DFT results

r2SCAN gives the (111) surface of Ba2InIrO6 (space group Fm-3m) (ending in BaO3 over Ir and, on the other side, ending in In over BaO3) an average surface energy of 1.05 J m⁻² and a mean tensile surface stress τ (in-plane average) of 1.0 N/m. r2SCAN predicts that a (0001)-oriented surface of Cr2AlC (space group R3m) (Cr termination above C and, on the other side, Al termination above Cr) has an average surface energy of 2.36 J m⁻² and a mean tensile surface stress τ (in-plane average) of 0.5 N/m. r2SCAN predicts that a (001)-oriented surface of Ba2Pd4In3Sn (space group P-4m2) (a half layer of Ba termination above In and, on the other side, a half layer of Ba termination above Pd) has an average surface energy of 0.85 J m⁻² and a mean tensile surface stress τ (in-plane average) of 0.6 N/m. r2SCAN gives a (111)-oriented surface of GaSi64 (space group P-43m) (16 Si termination above 15 Si and, on the other side, Ga termination above 16 Si) an average surface energy of 1.48 J m⁻² and a mean tensile surface stress τ (in-plane average) of 0.4 N/m.